r2SCAN predicts that triclinic Y2W2Se9 in P-1 has a mh* (harmonic average over directions) of 0.970 mₑ.
N12 gives tetragonal K2GaH5 in P4/mmm a mh* (harmonic average over directions) of 0.763 mₑ, a modulus of rigidity (Hill average) of 16.13 GPa, an isotropic Young's modulus in the Voigt–Reuss–Hill (VRH) scheme of 38.90 GPa, an elastic constant C11 of 43.33 GPa and an elastic constant C12 of 4.68 GPa.
LAK gives Ge3Si in P-4m2 (at 6 GPa) a mh* (harmonic average over directions) of 0.158 mₑ.
LDA predicts that trigonal Zr2SnPtS8 in P3m1 has a mh* (harmonic average over directions) of 1.623 mₑ.
MVS predicts that RbMg4P2Sb in P4/mmm has a mh* (harmonic average over directions) of 1.057 mₑ.
AK13 gives tetragonal Ba5Bi2OSe in P4/mmm a mh* (harmonic average over directions) of 0.381 mₑ.
r2SCAN predicts that tetragonal Ga7PAs6 in I-4m2 has a mh* (harmonic average over directions) of 0.136 mₑ.
PBEsol gives tetragonal Fr2NbSeI5 in I4mm a mh* (harmonic average over directions) of 0.772 mₑ, a modulus of rigidity (Hill average) of 5.67 GPa, an isotropic Young's modulus in the Voigt–Reuss–Hill (VRH) scheme of 14.53 GPa, an elastic constant C11 of 22.60 GPa and an elastic constant C12 of 4.20 GPa.
PBEsol gives monoclinic NaMg2InSeS3 in Cm a mh* (harmonic average over directions) of 0.793 mₑ, a modulus of rigidity (Hill average) of 12.42 GPa, an isotropic Young's modulus in the Voigt–Reuss–Hill (VRH) scheme of 34.08 GPa, an ω_max(Γ) of the simulation cell of 331.0 cm^-1, an energy relative to the composition-weighted average of NaMg2InSe4 and NaMg2InS4 in their I-42m forms of 1.699 meV/atom and a ν (Hill average) of 0.372.
LDA predicts that monoclinic AgHfPO5 in C2/c (remark: doubtful) has a mh* (harmonic average over directions) of 3.512 mₑ.
PBEsol predicts that Cs2Sb2OTe3 in P1 has a mh* (harmonic average over directions) of 0.808 mₑ, a modulus of rigidity (Hill average) of 4.66 GPa, an isotropic Young's modulus in the Voigt–Reuss–Hill (VRH) scheme of 12.35 GPa, a ν (Hill average) of 0.325 and a vL (polycrystal) of 1.907 km s⁻¹.
PBEsol predicts that cubic KYRuH6 in F-43m (remark: doubtful) has a mh* (harmonic average over directions) of 5.340 mₑ.